Simulation summary

Ni segregant at the coincidence interface between Ir(111) and β-Si3N4(0001), 1.60 nm² of interface per solute atom, surface cell ratio 25:3, relative rotation 30°, residual Si3N4 strain 3.2% / 3.2% by PBEsol (remark: the same calculation in r2SCAN missed its lab check; an idealized interface, with no sites tried inside the Si3N4; the fracture surfaces are metastable) => effect of solute on work of separation, per solute atom, Rice-Wang (positive = cohesion-enhancing, negative = embrittling), Ir-side fracture surface carrying the solute 0.33 eV
clean GaAs (111)B substrate with the (2×2) surface structure, reaction Ga(C2H5)3(g) → Ga(C2H5)2* + C2H5* (dissociative adsorption) at two atoms of one trimer (bare As and bare As), in-plane supercell area 1.66 nm² by transition-state theory on ωB97M-V//r2SCAN+rVV10 (remark: r2SCAN+rVV10 missed its lab check on barriers) => log10 of the rate coefficient in s⁻¹ for crossing the barrier out of the adsorbed state at 400 °C 0.9, log10 of the rate coefficient in s⁻¹ for crossing the barrier out of the adsorbed state at 550 °C 3.0, log10 of the rate coefficient in s⁻¹ for crossing the barrier out of the adsorbed state at 700 °C 4.5
reaction HfH(cyclo[CCHCHCHCH])(NH)Cl* → HfH(cyclo[CCHCHCHCH])Cl* + NH* on Hf/N-terminated HfN(100) by harmonic transition-state theory on RPBE//rev-vdW-DF2 => log10 k_fwd (s⁻¹) at 200 °C -1.8, log10 k_fwd (s⁻¹) at 300 °C 0.9, log10 k_fwd (s⁻¹) at 400 °C 2.7, log10 of the reverse reaction rate per site in s⁻¹ at unit coverages and 300 °C 8.0
α-cristobalite SiO2(101) with 2.4 OSiMe3 and 2.4 OH per nm², one impact of a neutral 25 eV Ar atom, incident along the normal, on a line that passes 1.79 Å from H 0.4 Å above the top and 1.19 Å from H 0.1 Å below the top, slab at 0 K, depths below the host's highest atom, negative above it by r2SCAN molecular dynamics (remark: the total energy wasn't well conserved; one trajectory, not a mean) => potential energy gain after 1.2 fs -0.02 eV, potential energy gain after 7.1 fs 0.08 eV, potential energy gain after 13 fs 0.59 eV, potential energy gain after 19 fs 1.86 eV, potential energy gain after 25.1 fs 2.80 eV, potential energy gain after 31.5 fs 2.67 eV